Calculated properties

interstitial O close to the a-Al$_{2}$O$_{3}$/($\bar{2}$01)-oriented β-Ga$_{2}$O$_{3}$ interface, 4.2 Å into the β-Ga2O3 from interface 1, bonded to 2 O at charge +2, bonded to 3 Ga at charge -2; DFT-HSE06 (remark: one site in one model; its depth differs with its charge; this method missed its lab check; includes rebonding); mass-weighted displacement ΔQ between the charge states (+2/+1) 8.4 amu^½ Å
β-Ga2O3 (C2/m), Zr on Ga's site next to a vacancy of Ga, on the Ga site with 4 O neighbours at a mean 1.84 Å and the Ga site with 4 O neighbours at a mean 1.84 Å, net spin 2 μB at charge 0 and 1 μB at charge -1; DFT-HSE06 (remark: it has rearranged away from the named sites; one charge is never the lowest (negative U)); mass-weighted displacement ΔQ between the charge states (0/-1) 2.71 amu^½ Å; largest displacement of an atom between the charge states (0/-1) 0.21 Å
silicon, Ga$_{\mathrm{Si}}$–Ga$_{\mathrm{Si}}$ complex, spin state with total moment 0 μB for defect charge 0 and 1 μB for defect charge -1; DFT-r2SCAN; mass-weighted displacement ΔQ between the charge states (0/-1) 2.10 amu^½ Å; largest displacement of an atom between the charge states (0/-1) 0.16 Å
4H-SiC (P63mc), Be on Si's site next to Mg on Si's site, on the quasi-cubic site of Si and the quasi-cubic site of Si, net spin 0 μB at charge -2 and 1 μB at charge -3, in a metastable form at charge -3; HISS (remark: the spin is unsure; the pair isn't bound at some charges); mass-weighted displacement ΔQ between the charge states (-2/-3) 1.73 amu^½ Å; largest displacement of an atom between the charge states (-2/-3) 0.27 Å
IGZO (P2/m), Li$_{\mathrm{Zn}}$–N$_{\mathrm{O}}$ complex, ordered-cation model, O site with local environment Ga×2, Zn×2, mean 2.03 Å, N↑ − N↓ equivalent to 1 μB at q = -1 and 0 μB at q = -2; DFT-HSE06 (remark: the pair isn't bound at some charges); mass-weighted displacement ΔQ between the charge states (-1/-2) 5.83 amu^½ Å; largest displacement of an atom between the charge states (-1/-2) 0.48 Å
rutile titania (P4$_{2}$/mnm), Ir$_{\mathrm{Ti}}$, spin state with total moment 3 μB for defect charge +2 and 2 μB for defect charge +1; DFT-r2SCAN (remark: depends on the cell's size); mass-weighted displacement ΔQ between the charge states (+2/+1) 1.27 amu^½ Å; largest displacement of an atom between the charge states (+2/+1) 0.08 Å
an O vacancy near the interface of SiO2 on 4H-SiC(1-100), 0.4 Å into the amorphous SiO2 from interface 1, at a site bonded to 2 Si; DFT-HSE06 (remark: one site in one model; this method missed its lab check; includes rebonding); mass-weighted displacement ΔQ between the charge states (+2/0) 12.6 amu^½ Å
m-zirconium dioxide, Pt$_{\mathrm{Zr}}$, spin state with total moment 1 μB for defect charge -1 and 0 μB for defect charge -2, metastable form of the defect at charge -2; DFT-r2SCAN (remark: one charge is never the lowest (negative U)); mass-weighted displacement ΔQ between the charge states (-1/-2) 2.79 amu^½ Å; largest displacement of an atom between the charge states (-1/-2) 0.39 Å
monoclinic hafnia (P2$_{1}$/c), N$_{\mathrm{O}}$–V$_{\mathrm{O}}$ complex, O sites with 3 Hf ligands, mean bond length 2.08 Å, and 3 Hf ligands, mean bond length 2.08 Å, net spin moment 0 μB when the charge is +3 and 1 μB when it is +2, metastable geometry at charge +3; DD-r2SCAN (remark: one charge is never the lowest (negative U)); mass-weighted displacement ΔQ between the charge states (+3/+2) 5.42 amu^½ Å; largest displacement of an atom between the charge states (+3/+2) 0.68 Å
carbon (Fd$\bar{3}$m), In$_{\mathrm{C}}$, spin state with total moment 1 μB for defect charge 0 and 0 μB for defect charge -1; DFT-r2SCAN; mass-weighted displacement ΔQ between the charge states (0/-1) 0.48 amu^½ Å; largest displacement of an atom between the charge states (0/-1) 0.03 Å
cubic boron arsenide (F$\bar{4}$3m), Cr$_{\mathrm{B}}$, spin state with total moment 2 μB for defect charge +1 and 3 μB for defect charge 0; HISS (remark: may be a broken-symmetry spin state); mass-weighted displacement ΔQ between the charge states (+1/0) 2.64 amu^½ Å; largest displacement of an atom between the charge states (+1/0) 0.19 Å
H_i in the interface region of Al$_{2}$O$_{3}$ on In-terminated InP(001), 1.7 Å into the InP from interface 2, the lower cation-terminated (001) face of InP against Al2O3, bonded to 1 P at charge +1, bonded to 1 P at charge -1; DFT-HSE06 (remark: one site in one model; one charge is only metastable; its depth differs with its charge; this method missed its lab check; includes rebonding); mass-weighted displacement ΔQ between the charge states (+1/-1) 14.0 amu^½ Å